Calculated properties

## indium scandium oxide (InScO3) (R32), strained +1.5% in shear between [1-100] and [0001]
PET-OMat-S (machine-learned potential) results
E(ε) − E(0): 0.576 meV/atom
τ: 0.974 GPa

## corundum-type In2O3 (R-3c), uniaxial [11-20] strain of +2.25%, laterally clamped
PBEsol results
remark: doubtful
E(ε) − E(0): 5.186 meV/atom